* clean Ru(0001) surface, reaction C8H20NSi* → CH2* + C7H18NSi* at a full inhibitor layer of (tert-butyl)(dimethylamino)dimethylsilane (bound by SiMe2(tBu)(NMe2) → SiC8H20N* + ½ H2; 1.9 per nm²), 1.57 nm² periodic slab model: RPBE//r²SCAN+rVV10 (remark: r2SCAN+rVV10 missed its lab check on layers' densities and losses; other bonds change too; the products may lie far above their lowest places) reaction energy (to the adsorbed products) 0.59 eV
* clean Cu(100) surface, tricarbonyl(trimethylenemethane)ruthenium adsorbed, 1.01 nm² periodic slab model: rev-vdW-DF2//r²SCAN+rVV10 (remark: this method missed its lab check on desorption; the adsorbed molecule has a nearly broken bond) molecular adsorption energy (negative if bound) -1.32 eV